Simulation summary

Si(100)-(2×1), with one NH2 and one H on each dimer, and every NH2 on the same side of the row, reaction N-H* + SiH2Cl2 → N-SiH2Cl* + HCl (first ligand exchange), 1.18 nm² cell; ωB97M-V//r2SCAN+rVV10 (remark: not checked against measurements); ΔE_ads before reaction (negative if bound): -0.37 eV; energy change on going from the separated reactants to the separated products: 0.04 eV; ΔE_rxn from the separated reactants to the separated products, at the most favourable site found: -0.02 eV; pre-desorption reaction energy, from separated reactants to adsorbed products: -0.18 eV; E_des (product): 0.22 eV
hydrogen-passivated Si0.5Ge0.5(100)-2×1 surface with a single H bonded to every dimer atom, etch step (*Si)Si(OH)3 + H2O(g) → *SiH + Si(OH)4(g) (H2O breaking the last Si-Si back bond; once the site has reacted with 2 H2O), at the Si that starts bonded to O at 1.63, O at 1.64, O at 1.65 and Si at 2.36 Å, whose 2.36 Å bond breaks, 1.22 nm² cell; RPBE//r2SCAN+rVV10 (remark: not checked against measurements; one random arrangement of the alloy); energy of adsorption before reaction (negative = favourable): -0.16 eV